Calculated properties

Compound	System	Method	Remark	¹⁷O quadrupolar coupling constant C_Q [MHz]
low-density a-InGaZnO<sub>4</sub> (ρ = 5.24 g/cm³)	O atom (bonded to 2 Ga and 1 Zn; 3.26 Å from the defect) at interstitial H (charge +1; as a hydroxyl; nearest metals Zn at 2.4 Å, Zn at 2.5 Å, In at 2.7 Å, Ga at 3.5 Å and In at 3.6 Å)	HSE06 on r2SCAN geometries	such values missed their lab check; a learned potential made the glass	4.00